DFT results

Boltzmann equation in r²SCAN+rVV10 predicts that Sn2Te3 (R-3m) (remark: without scattering by electrons; metallic, and in good metals electrons carry most of the heat; the lattice part leaves out scattering by electrons, so may be too high) has a lattice thermal conductivity anisotropy ratio κ_max/κ_min at 300 K (BTE, r2SCAN) of 2.97, a worst-direction phonon thermal conductivity kph at 300 K (Boltzmann transport, r2SCAN) of 0.77 W/mK and an average κ_lat (r2SCAN+vdW, 300 K) of 1.8 W/mK.
r2SCAN gives V₆MnGe (P4/mmm, #123) a largest local moment of 1.80 μ_B, a magnetization of 0.08 T, a modulus of the electron spin polarization P(EF) of 63 % and an energy by which FM order is favored over the best competing order of 9 meV per magnetic atom.
r2SCAN gives SrCa(CO₃)₂ (Pmc2₁, #26) a formation energy of -2.4 eV per atom.
r2SCAN gives Sr₆YSc(BO₃)₆(32̄1̄2) surface (R3̄, #148) an E_vac − E_VBM of 5.6 eV.
HSE06 with spin-orbit coupling where it matters, averaged at 300 K predicts that Ra2PrInTe5 (Cmc21) (carriers: both) (remark: without spin-orbit coupling) has a HSE06 mean hole effective mass mh* of 0.66 m0.
Boltzmann equation in r²SCAN, with Ge's mass set to 118.7 gives Zn₂Ge₃O₈ (C2/m, #12) (temperature: 300, mass of: Ge, mass: 118.7) a share of κ_lat due to interband phonon tunnelling at 300 K (r2SCAN, Boltzmann equation, mass substitution on one element) of 2.22 %, a r2SCAN BTE 4ph share of heat-carrying phonon scattering at T = 300 K with mass substitution on one element of 4.5 %, a κ-weighted median phonon MFP at 300 K with mass substitution on one element (Boltzmann transport, r2SCAN meta-GGA) of 104.7 nm, a BTE-calculated LTC along the a axis at 300 K using r2SCAN with one element assigned a different mass of 11.88 W/mK, a κL along b at 300 K (r2SCAN, phonon BTE, modified mass for one element) of 14.45 W/mK and a c-axis lattice thermal conductivity at 300 K from the Boltzmann transport equation in r2SCAN with the atomic mass of one element altered of 16.86 W/mK.
the bands' velocities (r²SCAN, with PBEsol's spin-orbit correction) gives Zr₃PbO (Cmcm, #63) an unscreened free-carrier plasma energy (r2SCAN meta-GGA, any SOC correction included) of 2.89 eV.
r²SCAN+rVV10 predicts that Ag₂BeSnTe₄ (I4̄2m, #121) has a ρ of 5.95 g/cm³, an E_compound − E_competing phases of 59 meV/atom and a cohesive energy of 3.14 eV per atom.
r²SCAN+DMFT at 600 K with a fixed double counting, paramagnetic, from the conductivity under 0.5 eV predicts that La2Mn3FeSi4 (P-4m2) has a ħω_p (DMFT, σ(ω) integrated from 0 to 0.5 eV) of 3.09 eV.
strained cells' stresses (r²SCAN) gives CuBSeS (Cc) (temperature: 600, bands: hse06, carriers: holes, doping: 19) a longitudinal modulus used as AMSET input of 190 GPa.
r²SCAN+rVV10 gives InAsTe3 (R3m) a mean atomic volume of 30 Å3/atom.
perturbation theory (r²SCAN) predicts that SrZrSe₃ (Pnma, #62) has a clamped-ion permittivity ε∞ used for AMSET transport calculations of 8.4.
r2SCAN gives ScPdGe (P6̄2m, #189) an energy width of the hyperbolic regime of 0.00 eV, a metric chroma (C*) of 4, a L* value of 73, a CIE a* of 3, a b* component in CIE L*a*b* color space of 2 and a minimum ħω_p over polarizations of 3.08 eV.
r2SCAN predicts that Li5Ag (C2/m) has a mean atomic volume of 18 Å3/atom.
r2SCAN predicts that Na₂Pd₂Sb(110) surface (C2/c, #15) has a surface energy γ of 0.6 J/m2.
r2SCAN gives Sc₄Ru₃Ga (R3̄m, #166) a ρ of 6.84 g/cm³, an E_compound − E_competing phases of 7 meV/atom, a cohesive energy of 5.38 eV per atom and a DOS at the Fermi level of 0.49 per eV per atom.
r2SCAN gives TiW (Cmmm, #65) a second-highest principal plasma energy divided by the highest of 0.97, a solar absorption efficiency of a flat surface of 36 %, a visible light transmittance of a film 200 nm thick of 0.00 %, a plasmonic quality factor −ε1/ε2 at 555 nm of 0.07, a reflectivity R(λ = 555 nm) of 51 % and a reflectance contrast between polarisations at 555 nm of 5 points.
r2SCAN predicts that Ac₄As₃S (Cmmm, #65) has a formation energy of -1.9 eV per atom.
r2SCAN gives LiPdTl₄ (I4/mcm, #140) a smallest unscreened plasma frequency for any polarisation direction of 4.97 eV, a largest principal value of the plasma frequency tensor of 5.06 eV, a ħω_p,a of 4.97 eV, a ħω_p,b of 4.97 eV, an ωp (E ∥ c) of 5.06 eV and an RMS Fermi velocity vF,rms of 8.08 10⁵ m/s.
r²SCAN+rVV10 predicts that MgCdTeS (R3m, #160) has a formation energy of -1.0 eV per atom.
the Bethe-Salpeter equation (on r²SCAN's bands, from G0W0's gap) predicts that anatase-type ZrO2 (I41/amd) (gap: G0W0) has a calculated energy of the lowest optically active exciton (with Eg from G0W0) of 5.88 eV.
r2SCAN gives Ta₄CoC₂(130) surface (Cmcm, #63) (non-spin-polarized) a surface energy γ of 2.4 J/m2.
r2SCAN gives Hf₄NiIr(321) surface (I422, #97) a surface energy γ of 2.1 J/m2.
Meep, on r²SCAN gives InTaS2 (P-6m2) a wire-grid PER at 248 nm of 46.9 dB and a wire-grid transmittance T at λ = 248 nm of 42 %.
r2SCAN predicts that Gd₂H₄S (R3̄m, #166) has a calculated band-gap energy of 1.7 eV.
r²SCANh predicts that ilmenite-type ZnGeO₃ (R3̄, #148) has a formation energy of -1.8 eV per atom.
HSE06 gives Tb₂SnSe₄ (P2/m, #10) (remark: 4f moments left out) a net spin moment of 0.0 μB per atom.
HSE06+D3 gives AuSCl (P1̄, #2) a mean atomic volume of 23 Å3/atom.
AMSET (on r²SCAN's bands) predicts that Na₄CdO₃ (Cc, #9) has a photodiode electron mobility μn of 46.0 cm²/Vs and a μh (photodiode) of 0.9 cm²/Vs.
HSE06 with spin-orbit coupling gives AsSeS (C2/m) an E_inv (HSE06, negative for inverted bands) of 1.12 eV, a HSE06 band gap including spin–orbit coupling of 0.42 eV and a HSE06 topologically non-trivial gap of 0.00 eV.
r²SCAN with the coupling to phonons predicts that NbPd₇ (I4/mmm, #139) has a linear specific heat coefficient γel (r2SCAN, incl. any SOC correction) of 8.66 mJ/(mol K²).
r2SCAN gives Zr₂Ni₂Cu(112) surface (Immm, #71) (non-spin-polarized) a surface energy γ of 1.9 J/m2.